DFT results

When the Al-doped Σ5 (310)[001] symmetric tilt grain boundary in bcc W (sitting substitutionally on W positions, solute excess counted as 3.15 solute atoms per nm²) is calculated with r2SCAN + Landauer transport (remark: this method missed its lab check on pure metals' clean boundaries; may not be converged), the solute-induced increase in specific grain boundary resistance is 0.36 fΩ m², the area-normalized resistance is 1.49 fΩ m², the electron reflection coefficient R (mean) is 56.6 % and the Landauer conductance per unit cross-sectional area is 0.3783 ×10¹⁵ S/m².